Computed values

| Compound | Space group | Method | Incompressibility [GPa] | measured |
|---|---|---|---|---|
| LaAgOS (lanthanum silver oxysulfide) | P4/nmm | r2SCAN+rVV10 | 84 | - |
| B20 chromium monosilicide | - | GGA-PBEsol | 221 | - |
| GaRuO4 | I41md | r²SCAN | 228 | - |
| LaScNiP2 | P63mc | r²SCAN | 111 | - |
| LaAl5 | Cmcm | r²SCAN | 73 | - |
| zinc-blende GaSb | F-43m | r2SCAN+rVV10 | 56 | bulk modulus = 55 GPa (cubic) |
| CsCl-type ScAu | - | r²SCAN | 117 | - |
| TaFe2B2 | I4/mmm | r2SCAN+rVV10 | 275 | - |